Computed values

crystal; symmetry; system; method; E_vac − E_CBM [eV]
(010)-oriented monoclinic scandium(III) telluride surface; #12; slab thickness = 18.2 Å; PBEsol; 4.64